At the r2SCAN+rVV10 level, MgBeSn₂As₄ (I4̄, #82) shows a shear modulus G of 33 GPa and a Young's modulus E of 84 GPa. According to r²SCAN, LiCo₃O₆ (C2/m, #12) has a shear modulus G of 45 GPa and a Young's modulus E of 115 GPa. At the r²SCAN level, Pd₁₈P₂₃S₁₃ (P1, #1) shows a shear modulus G of 28 GPa and a Young's modulus E of 75 GPa. According to r2SCAN+rVV10, Rb3K3Sn2O3I4 (P-3m1) has a shear modulus G of 15 GPa and a Young's modulus E of 36 GPa.